With optB86b-vdW on r2SCAN geometries, we obtain for Be on C's site in V2AlC (P63/mmc) (remark: not checked against measurements) a solution energy (against bulk Be and diamond) of 3.20 eV.

Calculations on Rh_Si in molybdenum disilicide (MoSi2) (I4/mmm, No. 139) with optB86b-vdW on r2SCAN geometries (remark: not checked against measurements; may not be converged with the cell's size) yield a solution energy (against bulk Rh and bulk Si) of 2.45 eV.

With r2SCAN+rVV10 on r2SCAN geometries, we obtain for a single interstitial Rh atom in a-Ta2O5 (net charge +2, Fermi energy at midgap, cell average over ground-state sites) (remark: not checked against measurements; a learned potential made the glass) a solution energy (against bulk Rh) of 1.12 eV and a solution energy (against a free Rh atom) of -4.67 eV.

Calculations on Sn_Zr in zirconium monocarbide (ZrC) (Fm-3m, No. 225) (rich limits from the elemental reference phases or the onset of spontaneous vacancy formation, neglecting secondary compound phases) with RPBE on r2SCAN geometries (remark: not checked against measurements) yield a solution energy (Zr-rich, Sn from bulk Sn) of 4.75 eV and a solution energy (C-rich, Sn from bulk Sn) of 3.87 eV.

Calculations on W on Mo's site in MoP (P-6m2) with RPBE on r2SCAN geometries (remark: not checked against measurements) yield a solution energy (against bulk W and bulk Mo) of 0.51 eV.

Calculations on vacancy-trapped helium in titanium (Ti) (P63/mmc, No. 194) (He with 3 Ti in its coordination shell, energy to create the vacancy included, uptake from He gas) with PBEsol on rescaled r2SCAN geometries (remark: not checked against measurements) yield a solution energy (without zero-point energy) of 3.69 eV and a solution energy (with zero-point energy from r2SCAN) of 3.75 eV.

With RPBE on r2SCAN geometries, we obtain for Pt_Si in trimolybdenum silicide (Mo3Si) (Pm-3n, No. 223) (remark: not checked against measurements) a solution energy (against bulk Pt and bulk Si) of 0.78 eV.

With PBEsol on rescaled r2SCAN geometries, we obtain for F trapped at a vacancy of N in VN (P-6m2) (F next to 6 V and 8 N, including the vacancy's formation, F taken from HF with release of H2, removed N referred to the pure element) (remark: not checked against measurements) a solution energy (without zero-point energy) of 3.53 eV and a solution energy (with zero-point energy from r2SCAN) of 3.50 eV.

Calculations on one Cl atom captured by the O monovacancy in iridium dioxide (IrO2) (P42/mnm, No. 136) (3 Ir and 5 O around Cl, counting O vacancy formation relative to pure O, Cl supplied by HCl with loss of H2) with r2SCAN+rVV10 on rescaled r2SCAN geometries (remark: not checked against measurements) yield a solution energy (without zero-point energy) of 3.99 eV and a solution energy (with zero-point energy from r2SCAN) of 4.02 eV.

With RPBE on r2SCAN geometries, we obtain for Y_Ru in ruthenium aluminide (RuAl) (Pm-3m, No. 221) (rich limits from the elemental reference phases or the onset of spontaneous vacancy formation, neglecting secondary compound phases) (remark: not checked against measurements) a solution energy (Ru-rich, Y from bulk Y) of 1.49 eV and a solution energy (Al-rich, Y from bulk Y) of 0.22 eV.

Calculations on an extra In atom in amorphous Ir45Ta55 (relaxed from the largest voids, mean over sites) with r²SCAN (remark: not checked against measurements; a learned potential made the glass) yield a solution energy (against bulk In) of 1.19 eV and a solution energy at the easiest hop's saddle (against bulk In) of 2.84 eV.

Calculations on one triplet O2 molecule in amorphous Sc2O3 (at one cell's lowest site, centred 2.02 Å from the nearest atom of the undisturbed glass, closest contact O to O 2.40 Å) with r2SCAN+rVV10 (remark: not checked against measurements; a learned potential made the glass; bonds of the glass change; the search can miss sites where the gas takes an electron or reacts) yield a solution energy (from the free gas, negative if bound) of 0.61 eV and a zero-point correction to the solution energy of 0.05 eV.

Calculations on Sc_Ni in nickel monosilicide (NiSi) (Pnma, No. 62) with r²SCAN (remark: not checked against measurements) yield a solution energy (against bulk Sc and bulk Ni) of 2.16 eV.

With r²SCAN, we obtain for Au_i in Nb4N3 (I4/mmm, No. 139) (remark: not checked against measurements) a solution energy (against bulk Au) of 5.25 eV.

With r²SCAN, we obtain for interstitial Zn in Ta5N6 (P63/mcm) (remark: not checked against measurements; the ideal crystal is unstable in this method) a solution energy (against bulk Zn) of 2.44 eV.

With PBEsol on r2SCAN geometries, we obtain for Ca_Nb in niobium trialuminide (NbAl3) (I4/mmm, No. 139) (remark: not checked against measurements) a solution energy (against bulk Ca and bulk Nb) of 2.31 eV.

Calculations on Pt on C's site in NbC (Fm-3m) with RPBE on r2SCAN geometries (remark: not checked against measurements; the ideal crystal is unstable in this method) yield a solution energy (against bulk Pt and diamond) of 3.21 eV.

Calculations on one S atom captured by the Au monovacancy in purple gold (AuAl2) (Fm-3m, No. 225) (S coordination: 8 Al, incl. E_f(V_Au) vs. elemental Au, S source: H2S, H2 released) with PBEsol on rescaled r2SCAN geometries (remark: not checked against measurements) yield a solution energy (without zero-point energy) of 1.59 eV and a solution energy (with zero-point energy from r2SCAN) of 1.48 eV.

Calculations on one B atom captured by the Co monovacancy in cobalt monosilicide (CoSi) (P213, No. 198) (B coordination: 3 Co + 4 Si, vacancy E_f included, reference states: α-B (rhombohedral) and pure Co) with r²SCAN (remark: not checked against measurements) yield a solution energy (without zero-point energy) of 3.78 eV.

Calculations on one excess Sr atom in hydrogenated a-Si with 10% H (net charge 0, mean of per-cell minimum-energy sites) with r²SCAN (remark: not checked against measurements; a learned potential made the glass; the glass settled further in some cells) yield a solution energy (against bulk Sr) of -1.87 eV and a solution energy (against a free Sr atom) of -3.70 eV.

Calculations on W_i in titanium monosilicide (TiSi) (Pnma, No. 62) with RPBE on r2SCAN geometries (remark: not checked against measurements; it pushes an atom of Si off its site) yield a solution energy (against bulk W) of 5.46 eV.

With PBEsol on r2SCAN geometries, we obtain for Ir_Nb in niobium diboride (NbB2) (P6/mmm, No. 191) (remark: not checked against measurements) a solution energy (against bulk Ir and bulk Nb) of 3.66 eV.

Calculations on Ir on N's site in Ti2AlN (P63/mmc) with RPBE on r2SCAN geometries (remark: not checked against measurements) yield a solution energy (against bulk Ir and N2) of 6.65 eV.

With PBEsol on r2SCAN geometries, we obtain for Be_C in tungsten carbide (WC) (P-6m2, No. 187) (remark: not checked against measurements) a solution energy (against bulk Be and diamond) of 3.67 eV.

With RPBE on r2SCAN geometries, we obtain for Co_Pd in palladium silicide (Pd2Si) (P-62m, No. 189) (energetically preferred site among the inequivalent ones) (remark: not checked against measurements) a solution energy (against bulk Co and bulk Pd) of 0.70 eV.